DFT results

A15 Ta3Au (space group Pm-3n), Fe substituting for Au, 1 in 8 by BEEF-vdW => density of states within about 0.4 eV of the Fermi level 1.073 states/eV per atom